Computed values

Task: estimate the r2SCAN+rVV10 result for the etch step (*N)2(*NH)Si(OCH3) + HF(g) → (*N)2(*NH)SiF + CH3OH(g) (HF replacing OCH3) on (0001) surface of β-Si3N4 terminated by NH2 (6.0 nm⁻²) and NH (6.0 nm⁻²) (supercell cross-section 1.50 nm²).
Answer: Si-F distance at the transition state (a bond that the reaction forms) 2.23 Å, O-H distance at the transition state (a bond that the reaction forms) 1.05 Å, scissile F–H bond length in the transition structure 1.30 Å, scissile Si–O bond length in the transition structure 1.95 Å and TS imaginary frequency (lower bound) 285 cm^-1

Task: estimate the B2GP-PLYP-D3(BJ)//ωB97X-D3(BJ) result for dissociative electron capture by gaseous MoO2ClBr to give MoO2Br + Cl⁻ (remark: not checked against measurements).
Answer: thermodynamic energy threshold E_thr at 0 K 0.86 eV

Task: estimate the DFT (r2SCAN) result for cubic Ir (Fm-3m) (biaxial tension, εxx = εyy, σzz = 0, z ⊥ (111)) (remark: past the first instability in r2SCAN).
Answer: εzz at εxx = εyy = 8% -4.0 %, εzz at εxx = εyy = 10% -5.1 %, εzz at εxx = εyy = 12% -6.4 %, εzz at εxx = εyy = 13% -7.1 %, εzz at εxx = εyy = 14% -7.8 % and εzz at εxx = εyy = 16% -9.5 %

Task: estimate the RPBE//r2SCAN+rVV10 result for the etch step Cl2(g) → Cl (held as an anion, near the surface but with no covalent bond to it) + Cl (on a further Si and a further Si), with the surface's Si-Si parted (the first reaction of Cl2 near the Ge-Si back bond of (*Si)2(*SiCl)GeCl; Ge in place of the reacting Si atom) on Si(100)-(2×1):Cl with one Cl on each dimer atom (1.18 nm^2 surface supercell) (remark: not checked against measurements).
Answer: adsorption energy of the unreacted molecule (negative = exothermic) 0.11 eV and reaction energy relative to the separated reactants 1.19 eV

Task: estimate the r2SCAN+rVV10 result for a substrate-free ZrO2 film with a thickness of 2 cation layers, cut parallel to the (111) plane of the polar Pca21 crystal (P along [001], double-sided H2O adsorption (4 per face) with 1 H⁺ removed at P+ and re-adsorbed at P−, all per 46 Å² cell) (remark: not checked against measurements; some molecules are loosely bound and turn easily; sensitive to the arrangement of H).
Answer: vacuum level of the positively polarized surface relative to the negatively polarized surface 0.65 eV and change in ionization potential relative to the bare film (from the bulk VBM, averaged over both surfaces) -1.38 eV

Q: What does RPBE//rev-vdW-DF2 give for the Langmuir–Hinshelwood step H2* + I* → HI* + H* on Al-terminated Al3Ta(110) (remark: not checked against measurements)?
A: The reaction energy relative to isolated adsorbed species, without coadsorbate interactions is 1.60 eV.

Task: estimate the LAK on r2SCAN geometries result for a Zn atom (bonded to 5 O at 1.99 to 2.36 Å) in non-crystalline In-Zn oxide of metal composition In:Zn = 1:5 (quenched structure 1, no defects) (remark: such values missed their lab check; a learned potential made the glass).
Answer: C_Q (e²qQ/h) of ⁶⁷Zn 26.4 MHz

Task: estimate the RPBE ΔSCF on r2SCAN+rVV10 geometries result for a C atom (bonded to H, N and C) of intact adsorbed pyridine on clean Mo(110) (adsorption density 0.89 nm⁻²) (remark: its lab check passed, but had no case like this).
Answer: binding energy Eb of the carbon 1s level with respect to the Fermi energy after calibration to one experimental line 285.12 eV